First-principles data

crystal & space group & case & theory & volume [Å³ per atom] \\
\hline
WMo$_{2}$C$_{3}$ & P$\bar{6}$m2 & at 6 GPa & PBEsol & 10.0 \\